Simulation summary

ordered Mg0.4Zn0.2Cd0.4S [Imm2] was studied in PET-OMAD-S+D3(BJ) (machine-learned potential), where its bulk modulus B_0 equals 65 GPa.
Within DFT-PBEsol, AsCaMg2P [P-3m1] (2/2 SL) is found to have a volume per atom of 22 Å^3/atom.
Within DFT-HSE06, Cu3Hf [Pm-3m] is found to have a lowest zone-center optical phonon frequency (negative if imaginary) of 60.73 cm⁻¹.
GeHgLi2Te4 [I-42m] was studied in DFT-r2SCAN, where its calculated energy band gap equals 0.8 eV.
Within r2SCAN+rVV10, CuHfNiPd [Pmmm] is found to have a volume per atom of 14 Å^3/atom.
Hg5SSe4 [R3m] was studied in PET-OMat-S (machine-learned potential), where its volume per atom equals 30 Å^3/atom.
Within mBJ, SrPbTi2O6 [Pmm2] (remark: doubtful) is found to have an effective mass of electrons of 0.95 mₑ.
Within DFT-r2SCAN, ZrTe [P4/nmm] is found to have a Hill-averaged shear modulus G_H of 30.46 GPa, a Hill Young's modulus E_H of 73.15 GPa, a C11 of 142.5 GPa, a C12 of 67.47 GPa, a C13 of 14.08 GPa and a C33 of 27.14 GPa.
In3Li [Pm-3m] was studied in HISS+SOC, where its calculated energy band gap equals 0.0 eV.
Within DFT-HSE06, AlN7Sc5Y [R3m] is found to have a calculated energy band gap of 1.0 eV.
Ru5Si [Cmmm] was studied in DFT-PBEsol, where its lowest zone-center optical phonon frequency (negative if imaginary) equals 71.80 cm⁻¹.
Within DFT-PBEsol, ordered Mg0.25Hg0.375Zn0.375Se [P3m1] (at the lattice parameters of Mg2Hg3Zn3S8) (remark: doubtful: the gap is so narrow that the bands may be crossed or inverted) is found to have a calculated minimum direct energy gap of 0.124 eV.
δ′-niobium(III) nitride (+0.8% [0001] uniaxial strain) was studied in DFT-r2SCAN, where its lowest zone-center optical phonon frequency (negative if imaginary) equals 175.6 cm⁻¹, its basal-plane resistivity due to electron-phonon scattering at 300 K equals 20.94 micro-ohm cm, its phonon-limited resistivity along the c axis at 300 K equals 16.45 micro-ohm cm, its electron-phonon coupling strength λ equals 0.180 and its electron MFP at 300 K equals 15.39 nm. When unstrained NbN (cubic, Fm-3m) is measured, the resistivity is 58 μΩ cm. When unstrained NbN (phase not stated) is measured, the resistivity is 78 μΩ cm and the electron–phonon coupling constant is 0.95 (femtosecond pump-probe reflectivity).
LaMn2Si2 [I4/mmm] was studied in DFT-HSE06, where its net magnetic moment μ equals 1.6 μB/atom. When it is measured, the saturation moment per atom is 0.616 μB (ThCr2Si2 type, powder, 4.2 K, at 20 kOe, Faraday method).
Within DFT-r2SCAN, WFe2Ni [P4/mmm] (at 7.5 GPa) is found to have a mean Fermi velocity ⟨v_F⟩ of 3.834 10⁵ m/s, a spin polarization near the Fermi level of -54.16 % and a maximum local spin moment of 1.617 Bohr magnetons.
ordered Cd0.25Zn0.75Se0.25Te0.75 [Amm2] (under biaxial strain of +1% in the (010) plane) was studied in PET-OMAD-S (machine-learned potential), where its E_strain equals 1.470 meV/atom and its mean in-plane stress (negative in compression) equals 0.849 GPa.